DFT results

orthorhombic CuBiSrS₃ (space group Pnma) by r2SCAN -> magnetization M 0.00 μB per atom
cubic PbPd₂Sm (space group Fm3̄m) by r2SCAN (remark: 4f moments left out) -> magnetization M 0.00 μB per atom
tetragonal PdHg₄Mg₁₁Te₁₆ (space group I4̄2m) by HSEsol -> magnetization M 0.00 μB per atom
tetragonal GaTi₄Hf₂CsSi₉Te₂ (space group P4̄m2) by r2SCAN -> magnetization M 0.00 μB per atom
ScInP2 (space group P3m1) by r2SCAN+rVV10 -> magnetization M 0.00 μB per atom
tetragonal Ca₂GeSiN₄ (space group I4̄) by HSE06 -> magnetization M 0.00 μB per atom
BSe (space group R3m) by HSE06+D3 -> magnetization M 0.00 μB per atom
trigonal CrGaMn₂S₄ (space group P3̄m1) by r2SCAN -> magnetization M 0.00 μB per atom
orthorhombic BiAl₂Sb (space group Pmc2₁) by r2SCAN -> magnetization M 0.00 μB per atom
tetragonal BiLiTeO₆ (space group P4₂nm) by r2SCAN+rVV10 -> magnetization M 0.00 μB per atom
monoclinic VLi₂NaSi₄O₁₂ (space group P2₁) by r2SCAN -> magnetization M 0.00 μB per atom
triclinic Al₃GaO₆ (space group P1̄) by HSE06 -> magnetization M 0.00 μB per atom
trigonal strontium gallium germanate (space group P321) by PBEsol -> magnetization M 0.00 μB per atom
cubic Co₂MnV (space group Fm3̄m) by r2SCAN -> magnetization M 1.48 μB per atom
monoclinic AlCa₃LiAs₂S₂ (space group P2₁/c) by r2SCAN+rVV10 -> magnetization M 0.00 μB per atom
orthorhombic ThCuCsSe₃ (space group Cmcm) by HSE06 -> magnetization M 0.00 μB per atom
monoclinic InHgCuTe₃ (space group Cm) by r2SCAN+rVV10 -> magnetization M 0.00 μB per atom
orthorhombic CoMnAs (space group Pnma) by r2SCAN -> magnetization M 1.03 μB per atom
rhombohedral Tc₂Ti₂O₁₁ (space group R3̄m) by r2SCAN+rVV10 -> magnetization M 0.00 μB per atom
rhombohedral Th₃SrCN₃ (space group R3m) by HSE06 -> magnetization M 0.00 μB per atom
hexagonal Cr₁₂V₉Nb₁₆CsSi₆Sb₂ (space group P6̄m2) by r2SCAN -> magnetization M 0.00 μB per atom
Hf2Zr2Pb3B3 (space group P3m1) by r2SCAN (remark: the magnetic order is undecided) -> magnetization M 0.06 μB per atom
orthorhombic Cu₂NiCaSr₂ (space group Cmcm) by r2SCAN -> magnetization M 0.00 μB per atom
trigonal Mg₄KSbTe₃ (space group P3̄m1) by optB86b-vdW -> magnetization M 0.00 μB per atom